First-principles data

- Ca10Al6Si13N30 (P1, no. 1): diffusion Monte Carlo on cohesion (with LDA's fixed nodes, against r²SCAN) correction by diffusion Monte Carlo to the cohesive energy -0.02 eV per atom